Task: estimate the transition-state theory on HSE06-D3(BJ)//r2SCAN+rVV10 with a CCSD(T) cluster correction result for the reaction SnH2* → Sn* + H2(g) (elimination from an adsorbed fragment; the group's H leaves with one of its own H atoms) bridging neighbouring atoms of two dimers in one row (Ge and Ge) on 2×1-reconstructed Si(001) with a single atomic layer of Ge at the surface, otherwise H-saturated (2.36 nm² slab cell) (remark: not checked against measurements).
Answer: decadic logarithm of the kinetic constant for passing over the barrier, k in s⁻¹, at 400 °C 1.3, decadic logarithm of the kinetic constant for passing over the barrier, k in s⁻¹, at 600 °C 4.1, decadic logarithm of the kinetic constant for passing over the barrier, k in s⁻¹, at 800 °C 5.9 and decadic logarithm of the kinetic constant for passing over the barrier, k in s⁻¹, at 1000 °C 7.1

Q: What does transition-state theory on rev-vdW-DF2//r2SCAN+rVV10 give for the reaction H2O(g) → OH* + H* (dissociative adsorption) at the two atoms of one dimer (bare Si and bare Si) on clean Si(001)-(2×1) (2.36 nm² slab cell) (remark: r2SCAN+rVV10 missed its lab check on barriers)?
A: The log10 of the surface reaction rate constant in s⁻¹, starting from the adsorbed state, at 1000 °C is 11.8.

Q: What does transition-state theory on rev-vdW-DF2//r2SCAN+rVV10 give for the reaction O-Zr(NMe2)3* + H2O + H2O → O-Zr(NMe2)2(OH)* + HNMe2 + H2O (co-reactant's ligand exchange; following O-H* + Zr(NMe2)4 → O-Zr(NMe2)3* + HNMe2; the grafted Zr is bonded to one O and one OH of the surface) on α-cristobalite SiO2(101) terminated by 4.9 non-geminal single silanol groups per nm² (1.63 nm² slab cell) (remark: r2SCAN+rVV10 missed its lab check on barriers; a barrierless path may exist; the products lie above the transition state)?
A: The log10 of the surface reaction rate constant in s⁻¹, starting from the adsorbed state, at 100 °C is 11.4, the log10 of the surface reaction rate constant in s⁻¹, starting from the adsorbed state, at 200 °C is 11.6, the log10 of the surface reaction rate constant in s⁻¹, starting from the adsorbed state, at 300 °C is 11.7 and the log10 of the surface reaction rate constant in s⁻¹, starting from the adsorbed state, at 400 °C is 11.8.